Computed values

| compound | symmetry | system | functional | result |
|---|---|---|---|---|
| TaAl | I41/amd, No. 141 | (101) surface, 10.7 Å slab | SCAN+rVV10 | electronic density of states near the Fermi level (within about 0.2 eV) 0.611 states/eV per atom |
| MoO2 | - | (111)-cut slab, approx. thickness 8 Å, Se instead of the outermost O | GGA-PBEsol | electronic density of states near the Fermi level (within about 0.2 eV) 0.549 states/eV per atom; spin polarization P close to the Fermi level -10.08 %; max. atomic spin moment ms 1.220 Bohr magnetons |
| SrCa2Ga2 | I4/mmm, No. 139 | (100) surface, 12.1 Å slab | HSEsol | electronic density of states near the Fermi level (within about 0.2 eV) 0.628 states/eV per atom |
| Ti2PtNiAl2 | P-6m2 | - | r2SCAN+rVV10 | electronic density of states near the Fermi level (within about 0.2 eV) 0.724 states/eV per atom |
| Y8C4Bi | C2/m, No. 12 | (110) surface, 10.4 Å slab | HSE | electronic density of states near the Fermi level (within about 0.2 eV) 0.527 states/eV per atom |
| Ba3Ge4 | Immm | (010) surface, 5.0 Å film | GGA-PBEsol | electronic density of states near the Fermi level (within about 0.2 eV) 0.901 states/eV per atom |
| Co4Ni | C2/m, No. 12 | - | vdW-DF2 | electronic density of states near the Fermi level (within about 0.2 eV) 1.088 states/eV per atom; spin polarization P close to the Fermi level -74.26 %; max. atomic spin moment ms 1.609 Bohr magnetons |
| V2Sn | I4/mmm | (100) surface, 4.8 Å film | r²SCAN | electronic density of states near the Fermi level (within about 0.2 eV) 0.886 states/eV per atom |
| Co2NiCu3 | P3m1, No. 156 | (11-20) surface, 3.7 Å slab | vdW-DF-cx | electronic density of states near the Fermi level (within about 0.2 eV) 1.079 states/eV per atom; spin polarization P close to the Fermi level -68.11 %; max. atomic spin moment ms 1.910 Bohr magnetons |
| NbPtSi | Pnma, No. 62 | (110) surface, 4.9 Å slab | GGA-PBEsol | electronic density of states near the Fermi level (within about 0.2 eV) 0.609 states/eV per atom |
| V4Cr | R-3m, No. 166 | (10-11) surface, 10.3 Å slab | HSE | electronic density of states near the Fermi level (within about 0.2 eV) 0.750 states/eV per atom |
| AuInSn | F-43m | (110) surface, 7.0 Å film | HSE | electronic density of states near the Fermi level (within about 0.2 eV) 0.534 states/eV per atom |
| Pd6CuZn2 | Fmmm, No. 69 | (100) surface, 6.0 Å slab | HSE | electronic density of states near the Fermi level (within about 0.2 eV) 0.235 states/eV per atom |
| YZrGe | P4/nmm | - | HSE | electronic density of states near the Fermi level (within about 0.2 eV) 0.510 states/eV per atom |
| Ta3TiC2Sn2 | P3m1, No. 156 | (11-20) surface, 6.4 Å slab | HSEsol+SOC | electronic density of states near the Fermi level (within about 0.2 eV) 0.370 states/eV per atom |
| Sc3Ru2PdIn3 | P-62m, No. 189 | (10-10) surface, 19.8 Å slab | optB88-vdW | electronic density of states near the Fermi level (within about 0.2 eV) 0.738 states/eV per atom |